Simulation summary

We ran PBEsol+D3(BJ) on MgZn₃F₈ in Immm (remark: doubtful: it includes the strain energy of another functional's geometry) and found that its alloy formation enthalpy from the P42/mnm parent compounds MgF₂ and ZnF₂ is 1.612 meV/atom.